Compound  Space group  System  Method  Remark  Result
GaAlN2  Pmn21  +1.6% biaxial strain in the (001) plane, other dimensions held  DFT (LDA)  -  electron effective mass 0.24 m_e
Mg2HfZrO6  P4/mmm  -  DFT-PBEsol  -  calculated smallest direct gap 1.044 eV
Ca2CoGaO5  Ima2  -  PBE+U  -  lattice constant a 14.84 Å; lattice constant b 5.659 Å; lattice constant c 5.321 Å
tetragonal lead zirconate titanate 50/50 (Pb2ZrTiO6)  P4mm  -  HSEsol  -  calculated band gap 3.41 eV
hexagonal Rb3Co2Nb3O12  P-62m  -  PBE+U  -  largest spin moment on one atom 2.850 μB
rhombohedral BaZrO2  R3m  -  DFT-PBEsol  -  density of states within about 0.2 eV of the Fermi level 0.283 states/eV per atom; mean Fermi velocity 1.761 10⁵ m/s
tetragonal ZrPb3  I4/mmm  -  DFT-PBEsol  doubtful  mean Fermi velocity 4.917 10⁵ m/s; Drude plasma energy (in the basal plane) 4.846 eV
orthorhombic HfZr2NbO8  Pmm2  +1.2% biaxial strain parallel to (001)  PET-OMat-S (machine-learned potential)  -  energy relative to the unstrained cell 5.245 meV/atom; mean in-plane stress, positive in tension 6.109 GPa